Calculated properties

* NbWS4 (P-6m2), (0001) in-plane biaxial strain of +3%: optB86b-vdW DOS near EF (about ±0.2 eV) 0.466 states/eV per atom